r2SCAN+rVV10 predicts that monoclinic Al2 Te5(001) surface (space group C2/m, no. 12) (top layer half a layer of Te, then Te and AlTe) has an azimuthally averaged tensile surface stress of 0.1 N/m. r2SCAN with HSE06 band edges gives an Y-on-Cu antisite in monoclinic Cu1 Se2 Y1 (space group C2/m, no. 12) (remark: further charges may be stable) a number of unpaired electrons in the +2 charge state of 0.00, a number of unpaired electrons in the +1 charge state of 1 and a number of unpaired electrons in the 0 charge state of 0.00. r2SCAN gives hexagonal Cr1 Nb4 S8(10-10) surface (space group P63/mmc, no. 194) (top layer half a layer of Nb, then 2 S, 2 S, CrNb2, 2 S, 2 S, 2 Nb and 2 S) a magnetic moment within the atomic spheres of the uppermost Cr atoms of 2.63 μB. r2SCAN predicts that monoclinic Au2 F8 Mg1(010) surface (space group P21/c, no. 14) (top layer F, then AuF2 (out of AuF3), F (out of AuF3) and Mg) has an azimuthally averaged tensile surface stress of 0.0 N/m.